Computed values

CaAlSi3 (P3m1) / r2SCAN, from the optical spectrum / plasma energy of the free electrons 4.93 eV
LuCo2SiC (Cmcm) / r2SCAN+rVV10, from the optical spectrum / plasma energy of the free electrons 3.20 eV
Li7Zn5Ge3 (P-43m), wavelength: 633, thickness: 10 / PBEsol, from the optical spectrum / plasma energy of the free electrons 4.85 eV
RaBaBi (I4/mmm), wavelength: 633, thickness: 10 / r2SCAN+rVV10, from the optical spectrum / plasma energy of the free electrons 1.72 eV
KAc₅Te₆S₆ (Pmm2) / r2SCAN+rVV10, from the optical spectrum / plasma energy of the free electrons 5.19 eV
SrIn₃Sn₂ (Cmmm) / r2SCAN, from the optical spectrum / plasma energy of the free electrons 6.40 eV
MgPtCd₂ (Fm3̄m) / r2SCAN, from the optical spectrum / plasma energy of the free electrons 7.95 eV
Lu2MgRh (Fm-3m) / r2SCAN+rVV10, from the optical spectrum / plasma energy of the free electrons 4.68 eV
YSeS (P4/nmm), wavelength: 633, thickness: 10 / PBE, from the optical spectrum / plasma energy of the free electrons 5.72 eV
Sc7Ru6Cl2 (I4/mmm), wavelength: 633, thickness: 10 / r2SCAN+rVV10, from the optical spectrum / plasma energy of the free electrons 4.41 eV
Y₂MgGe₂ (P4/mbm), wavelength: 633, thickness: 10 / PBE, from the optical spectrum / plasma energy of the free electrons 2.66 eV
MgPd2Sn (Fm-3m) / r2SCAN, from the optical spectrum / plasma energy of the free electrons 7.57 eV
BaTh₂Sb₄Te₂ (I4/mmm) / r2SCAN+rVV10, from the optical spectrum / plasma energy of the free electrons 4.64 eV
Mo₂In₇C (P3̄m1) / r2SCAN, from the optical spectrum / plasma energy of the free electrons 5.14 eV
MgPd₅In₃Si (R3m), wavelength: 800, thickness: 10 / PBEsol, from the optical spectrum / plasma energy of the free electrons 6.37 eV
ThCl2 (P-3m1) / r2SCAN, from the optical spectrum / plasma energy of the free electrons 3.33 eV
CaMg5B4 (P-6m2) / r2SCAN, from the optical spectrum / plasma energy of the free electrons 4.56 eV
K2IrC2 (P-3m1) / r2SCAN+rVV10, from the optical spectrum / plasma energy of the free electrons 4.66 eV
CuAl (Pm3̄m) / r2SCAN, from the optical spectrum / plasma energy of the free electrons 7.34 eV
YTe₇ (Pm3̄m), wavelength: 532, thickness: 10 / PBE, from the optical spectrum / plasma energy of the free electrons 8.45 eV
KGeTe (Cmcm), wavelength: 633, thickness: 10 / PBEsol, from the optical spectrum / plasma energy of the free electrons 3.09 eV
KCdSn₃ (I4mm) / r2SCAN, from the optical spectrum / plasma energy of the free electrons 5.15 eV
γ′-TiCo₃, wavelength: 633, thickness: 10 / r2SCAN, from the optical spectrum / plasma energy of the free electrons 4.65 eV
LiGe₂ (Cmcm) / r2SCAN, from the optical spectrum / plasma energy of the free electrons 6.17 eV